Simulation summary

Compound	Symmetry	System	lab value	Method	Remark	Result
Cd2 Hg6 S5 Te3	P3m1, No. 156	-	-	r2SCAN	-	volume 29 Å³ per atom
Mo1 O4 Zn2	C2/c, No. 15	uniaxial strain ∥ [010]: +2.4%	-	WC	-	hole mass (harmonic mean over directions) 0.329 m_e
SrP3	C2/m	-	-	MVS	doubtful: so small a gap may close between the k-points	onset of strong absorption (10 per μm) 1.940 eV; reflectance at 589 nm 31.11 %; refractive index at 589 nm 3.440; extinction coefficient at 589 nm 0.512; refractive index at 193 nm 2.084; extinction coefficient at 193 nm 2.132
Lu2ScAlO6	C2/m	-	-	PBEsol	-	transverse speed of sound in a polycrystal 3.037 km/s; elastic Debye temperature 455.8 K
Ag4SiCO6	Pm	-	-	r2SCAN	-	lattice constant a 2.961 Å; lattice constant b 10.23 Å; lattice constant c 4.973 Å; density 6.261 g/cm³; mean distance to the nearest neighbour 1.715 Å; β of the conventional cell 92.50 °
As1 In2 P1	Pm, No. 6	(100) plane strained biaxially by +1%	-	PBEsol	-	energy relative to the unstrained cell 1.631 meV/atom; mean in-plane stress, positive in tension 0.923 GPa
H4 Ni1 Rb2	I4/mmm, No. 139	-	-	r2SCAN	-	lattice constant a 5.929 Å; lattice constant c 7.892 Å; density 2.797 g/cm³; mean distance to the nearest neighbour 1.929 Å
Cd1 Cl6 Ge1	R3̄, No. 148	-	-	PBEsol	-	shear modulus (Hill average) 16.26 GPa; Young's modulus (Hill average) 41.29 GPa; elastic constant C11 45.47 GPa; elastic constant C12 13.99 GPa; elastic constant C13 23.03 GPa
Ag3 Au4 Pd1	I4/mmm, No. 139	(001) plane strained biaxially by -1.2%	-	r2SCAN	-	lattice constant a 4.040 Å; lattice constant c 16.63 Å; density 14.91 g/cm³; mean distance to the nearest neighbour 2.857 Å; shortest distance from Au to its first shell of neighbours 2.856 Å; longest distance from Au to its first shell of neighbours 2.924 Å
zinc telluride	Pnma, No. 62	at p = 1 GPa	ZnTe (F-43m) at ambient pressure: band gap 2.26 eV (298 K)	PBE0	-	calculated smallest direct gap 3.107 eV
Ag1 Pt4 Sb3 Sr2	P4̄m2, No. 115	-	-	N12	-	formation energy -0.6 eV per atom
Mg2 Pb2 S2 Se1 Te1	Pm, No. 6	-	-	HSE06	-	calculated smallest direct gap 2.283 eV; median energy of the optical transitions 5.204 eV